{"compound": "Mn atom at the [1-100]-axis symmetric tilt grain boundary on the (11-23) plane of hcp Ru", "system": "one segregated atom for every 0.83 nm² of boundary", "method": "RPBE", "remark": "the same calculation in r2SCAN missed its lab check", "E_seg,min (from a bulk Ru substitutional site, negative if bound) [eV]": -0.40}